Simulation summary

Formula; Case; Functional; Remark; Result
an adlayer of dmap on Al-terminated NiAl(100); 1.0 nm² cell, dmap: 1-dimethylamino-2-propoxide; RPBE//rev-vdW-DF2; not checked against measurements; "ΔE_f per adsorbate at θ = 1.0 nm⁻² (ref. CH4(g), H2O(g), NH3(g), H2(g)) 4.29 eV; ΔE_f per adsorbate at θ = 2.0 nm⁻² (ref. CH4(g), H2O(g), NH3(g), H2(g)) 4.64 eV; ΔE_f per adsorbate at θ = 3.0 nm⁻² (ref. CH4(g), H2O(g), NH3(g), H2(g)) 5.05 eV; ΔE_f per adsorbate at θ = 4.0 nm⁻² (ref. CH4(g), H2O(g), NH3(g), H2(g)) 5.06 eV"
adlayer of Cp on Al-terminated D023-ZrAl3(110); in-plane cell area 2.45 nm²; r2SCAN+rVV10//rev-vdW-DF2; not checked against measurements; "average formation energy per adsorbed species at 3.7 per square nanometre, relative to CH4 and H2 in the gas phase 5.95 eV; average formation energy per adsorbed species at 4.1 per square nanometre, relative to CH4 and H2 in the gas phase 6.04 eV; average formation energy per adsorbed species at 4.5 per square nanometre, relative to CH4 and H2 in the gas phase 6.21 eV; average formation energy per adsorbed species at 4.9 per square nanometre, relative to CH4 and H2 in the gas phase 6.40 eV"
adlayer of acac on Al/Cu-terminated η2-CuAl(001) (axes b < c < a); 1.48 nm² cell, acac: acetylacetonate; r2SCAN+rVV10//rev-vdW-DF2; not checked against measurements; "average formation energy ΔE_form per adsorbed species at 0.7 adsorbates/nm², with gaseous CH4, H2O and H2 as references 3.45 eV; average formation energy ΔE_form per adsorbed species at 1.4 adsorbates/nm², with gaseous CH4, H2O and H2 as references 3.48 eV; average formation energy ΔE_form per adsorbed species at 2.0 adsorbates/nm², with gaseous CH4, H2O and H2 as references 3.52 eV; average formation energy ΔE_form per adsorbed species at 2.7 adsorbates/nm², with gaseous CH4, H2O and H2 as references 3.56 eV; average formation energy ΔE_form per adsorbed species at 3.4 adsorbates/nm², with gaseous CH4, H2O and H2 as references 3.78 eV; average formation energy ΔE_form per adsorbed species at 4.1 adsorbates/nm², with gaseous CH4, H2O and H2 as references 4.17 eV"